First-principles data

We ran MACE-MPA-0+D3(BJ) (machine-learned potential) on NbTlNa2O4 in I-42m (+1% (110) biaxial strain) and found that its strain energy is 0.331 meV per atom and its avg. in-plane stress (+ = tension) is 0.311 GPa. When C4Br4S3 in P-1 (+0.75% (010) biaxial strain) is calculated with rVV10, the strain energy is 0.160 meV per atom and the avg. in-plane stress (+ = tension) is 0.153 GPa. We ran GGA-PBEsol on Cd4HgSe2Te3 in R3m (+3.6% uniaxial strain along [11-20], other dimensions held) and found that its strain energy is 7.817 meV per atom and its tension-positive uniaxial stress is 2.305 GPa. When MoW3S8 in Imm2 (-1% (010) biaxial strain) is calculated with SevenNet-0+D3(BJ) (machine-learned potential), the strain energy is 3.151 meV per atom and the avg. in-plane stress (+ = tension) is -2.996 GPa. We ran r²SCAN on LiPt4Sc5 in P4/mmm (-1.6% (001) biaxial strain) (remark: doubtful) and found that its strain energy is 7.080 meV per atom. We ran MACE-MPA-0 (machine-learned potential) on Cd5Zn2Se3Te4 in R3m (+1.12% shear strain between [1-100] and [11-20]) and found that its strain energy is 0.209 meV per atom and its shear stress is 0.187 GPa. We ran r²SCAN on HgZn7Se7Te in P3m1 (ε = +2% along [0001], all other strain components zero) and found that its strain energy is 3.248 meV per atom and its tension-positive uniaxial stress is 2.254 GPa. When AlCoMnTa in F-43m (+1.6% (110) biaxial strain) is calculated with GAM, the strain energy is 8.102 meV per atom and the avg. in-plane stress (+ = tension) is 6.539 GPa. We ran GGA-PBEsol on K4Na2SbBi in P-6m2 (under uniaxial strain of -3.6% in the [1-100] direction) and found that its strain energy is 4.842 meV per atom and its tension-positive uniaxial stress is -1.122 GPa. When Sr2AuZn in P21/m (+0.75% biaxial strain in the (001) plane) is calculated with PET-MAD-S 1.6 (machine-learned potential), the strain energy is 0.536 meV per atom and the avg. in-plane stress (+ = tension) is 0.378 GPa. We ran EAM (force field) on CoNi3Cu2 in P3m1 (+2.4% uniaxial strain along [11-20], other dimensions held) and found that its strain energy is 5.073 meV per atom and its tension-positive uniaxial stress is 5.682 GPa. When Bi2GeO5 in Cmc21 (biaxially strained by +3% in the (001) plane, cell otherwise fixed) is calculated with r²SCAN, the strain energy is 13.30 meV per atom and the avg. in-plane stress (+ = tension) is 4.780 GPa. We ran PET-OMat-S (machine-learned potential) on Ba3SrGe2O8 in Amm2 (+4.5% shear strain between [100] and [010]) and found that its strain energy is 4.499 meV per atom and its shear stress is 2.166 GPa. We ran r2SCAN+D3(BJ) on AlTi4N3 MAX phase (+2% (10-10) biaxial strain) and found that its strain energy is 12.46 meV per atom and its avg. in-plane stress (+ = tension) is 8.707 GPa. We ran r²SCAN on TiZrGe2O8 in I-4 (-1.2% (001) biaxial strain) and found that its strain energy is 4.516 meV per atom and its avg. in-plane stress (+ = tension) is -6.106 GPa. We ran EAM (force field) on Co3PdNi4 in C2/m (-1% biaxial strain in the (100) plane) and found that its strain energy is 1.324 meV per atom and its avg. in-plane stress (+ = tension) is -1.891 GPa.